Computed values

crystal & case & method & remark & result \\
\hline
bare TiN(100) & reaction [C6H6N]* + Mo(NtBu)2(NMe2)2 → NMe2* + [C6H6N]Mo(NtBu)2(NMe2) (Mo(NtBu)2(NMe2)2 = bis(tert-butylimido)bis(dimethylamido)molybdenum) at a full inhibitor layer of aniline (bound by aniline → C6H6N* + ½ H2; 4.5 per nm²), 1.78 nm² cell, gas at 10 Pa & transition-state theory on r2SCAN+rVV10 & not checked against measurements; from a constrained structure, not a true saddle; its electronic state is in doubt; with estimated vibrations & log₁₀ of the Arrhenius prefactor for the surface reaction starting from the adsorbed state, in s⁻¹, at 250 °C 8.6; log10[k(250 °C)/s⁻¹] for the adsorbed precursor state reacting -46.5 \\
Ga1 P1 & Mg replacing Ga & DFT-HSE06 & not checked against measurements & highest stable charge state 0.00 e; lower end of the stable charge-state range -1 e \\
gas-phase reaction SnMe4 + HF → SnMe3F + CH4 & - & r2SCAN-D4//PBE0-D3(BJ) & not checked against measurements; the barrier from the reactants' complex may be much higher & single-step enthalpy barrier at 298 K from separated reactants 61.4 kJ mol⁻¹ \\
H_i near the Al$_{2}$O$_{3}$/Al$_{0.25}$Ga$_{0.75}$N(0001) interface & 4.6 Å into the Al0.25Ga0.75N from interface 1, the Ga face, (0001), of Al0.25Ga0.75N against Al2O3, bonded to 1 N at charge +1, bonded to 1 Al + 2 Ga at charge -1 & HISS & one site in one model; a metastable level in HSE06; the H stays a proton, with its electrons on the stack's own atoms; its depth differs with its charge; the same calculation in HSE06 missed its lab check & thermodynamic charge transition level ε(0/-1) referenced to the Al$_{0.25}$Ga$_{0.75}$N valence band maximum 2.54 eV \\